First-principles data

ZrO2 (P42/nmc), +0.75% biaxial strain in the (110) plane by rigid-ion Morse (force field) (remark: doubtful) => energy relative to the unstrained structure 2.839 meV per atom, average in-plane normal stress (+ tensile, − compressive) 5.447 GPa
WMoO4 (P-6m2), -1% biaxial strain in the (0001) plane by PBE+D3(BJ) => strain perpendicular to the (0001) plane 0.338 %